Task: estimate the CCSD(T)//ωB97X-D3(BJ) result for electron-impact dissociative attachment of TeHI gas forming TeI and H⁻ (remark: not checked against measurements).
Answer: thermodynamic threshold (T = 0 K) 1.79 eV

Q: What does ωB97M-V//ωB97X-D3(BJ) give for the gas-phase ion-pair formation e⁻ + AlH3(NHMe2) → AlH2(NHMe2)⁺ + H⁻ + e⁻ (remark: not checked against measurements)?
A: The thermodynamic threshold (T = 0 K) is 8.24 eV.

Q: What does rev-vdW-DF2 give for cyclo-[C(CH(CH2)(CH3))CHCC(CH3)(O)CHCH] on Ru(10-15) (remark: this method missed its lab check)?
A: The formation energy w.r.t. CH4(g) + H2O(g) + H2(g) is 7.06 eV.

Task: estimate the r²SCAN+rVV10 result for the band of the antisymmetric N-H stretch of weakly hydrogen-bonded NH2 bonded to Si (3 modes per cell) at the reacting site before the step N-H* + Hf(NEtMe)4 → N-Hf(NEtMe)3* + HNEtMe on NH2-functionalized (101) face of α-cristobalite SiO2 (4.9 groups/nm²) (simulation cell of 1.6 nm²) (remark: such values missed their lab check in r2SCAN+rVV10; one of several forms of this termination; rough for a hydrogen-bonded group).
Answer: anharmonic vibrational frequency in the Morse approximation 3442 1/cm

Q: What does r²SCAN ΔSCF on r²SCAN+rVV10 geometries give for a surface Si atom (bonded to H and 2 Si, and to O of the adsorbate; 0.1 Å above the adsorbate-free surface's top heavy atom) beside reacted Co(CO)3(NO) (inserted into a surface Si-Si bond) on H-terminated Si(100)-(2×1) (one H per dimer atom) (at a coverage of 0.85/nm²) (remark: its lab check passed, but had no case like this; other products may be lower)?
A: The Si 2p3/2 BE (vs. E_vac of the adsorbate-free surface, one-point calibration to experiment) is 104.91 eV, the binding energy offset of the silicon 2p3/2 photoemission peak from the substrate's own peak is 1.06 eV, the ΔBE_initial(Si 2p3/2) vs. substrate peak is 0.53 eV and the Si 2p3/2 XPS shift due to final-state effects, measured from the substrate's own peak is 0.53 eV.

Task: estimate the scalar-relativistic ωB97M-V result for a pair of neutral Cl and Cr atoms in vacuum (lowest state found, referenced to the free atoms) (remark: not checked against measurements).
Answer: V(r = 0.2 Å) 7853.9 eV, V(r = 0.25 Å) 5007.2 eV, V(r = 0.3 Å) 3283.6 eV, V(r = 0.35 Å) 2239.5 eV, V(r = 0.4 Å) 1576.2 eV and V(r = 0.45 Å) 1137.4 eV

Q: What does r²SCAN on HSE06 geometries give for a vacant Ga site (VGa) in monoclinic ZnGaInO4 [No. 10] (Ga and Zn ordered in rows, charge 0, spin 1/2, about C1 symmetry, nucleus: In with 6 O at 2.13 to 2.22 Å, 4.74 Å from the atom with the most spin) (remark: the state is in doubt; the isotropic part lacks core polarization)?
A: The Fermi contact hyperfine parameter a of ¹¹⁵In is -8.47 MHz and the anisotropic ¹¹⁵In hyperfine interaction constant b (A∥ = a + 2b) is -0.23 MHz.

Q: What does DLPNO-CCSD(T)/CBS//B3LYP-D4 plus ωB97M-V/SMD solvation give for Ge–Si bond cleavage in Ge(SiH3)(OH)2-SiH3 (a cluster model of SiGe) by F⁻ in aqueous solution (2 added explicit waters, c(etchant) = 1 mol/L, direct no-adduct path instead of the lowest path located) (remark: this method missed its lab check; rough, as a constrained structure stands in for a saddle; ωB97M-V's barriers for Ge and SiGe are far above those from measured etch rates)?
A: The Gibbs free energy barrier at 25 °C (largest rise from the reactants or any preceding minimum) is 114.3 kJ mol⁻¹.